Calculated properties

Compound & System & Functional & Remark & Result \\
\hline
non-crystalline Ta$_2$O$_5$ with 4.7 surface OH groups per square nanometer & MoO2Cl2 adsorbed, 1.27 nm² cell & r²SCAN+rVV10 & includes a surface proton's move; one patch of a glass that a learned potential made; the slab has a lower form & shortest distance from the molecule's Mo to the surface's O 1.90 Å; shortest distance from the molecule's O to the surface's H 1.56 Å; shortest distance from the molecule's Cl to the surface's H 1.97 Å; largest Mo-Cl bond stretch on adsorption 9 %; Q$_{Bader}$(adsorbate) -0.27 e \\
amorphous MoO$_3$ with an OH density of 4.1 nm⁻², as a model of native Mo oxide & MoF6 adsorbed, 1.46 nm² cell & r²SCAN+rVV10 & one patch of a glass that a learned potential made & shortest distance from the molecule's Mo to the surface's O 2.14 Å; shortest distance from the molecule's F to the surface's H 1.75 Å; largest Mo-F bond stretch on adsorption 7 %; Q$_{Bader}$(adsorbate) -0.16 e \\
non-crystalline SiO$_2$ with 4.1 surface OH groups per square nanometer & MoO2Cl2 adsorbed on a full inhibitor layer of 2,2,6,6-tetramethyl-3,5-heptanedione (enol) (bound by Hthd + OH* → C11H19O2* + H2O; 1.4 per nm²), 1.45 nm² cell & r²SCAN+rVV10 & one patch of a glass that a learned potential made; the reference layer relaxed to a lower form; the slab has a lower form & shortest distance from the molecule's Mo to the surface's O 2.31 Å; Δz of the precursor's Mo from the undisturbed layer's top heavy atom, positive above it -2.3 Å; Q$_{Bader}$(adsorbate) -0.09 e \\
non-crystalline Al$_2$O$_3$ with 7.2 surface OH groups per square nanometer & MoOCl4 adsorbed, 1.11 nm² cell & r²SCAN+rVV10 & includes a surface proton's move; one patch of a glass that a learned potential made; the slab has a lower form & shortest distance from the molecule's Mo to the surface's O 2.04 Å; shortest distance from the molecule's Cl to the surface's H 2.07 Å; shortest distance from the molecule's O to the surface's H 2.22 Å; largest Mo-Cl bond stretch on adsorption 12 %; Q$_{Bader}$(adsorbate) -0.23 e \\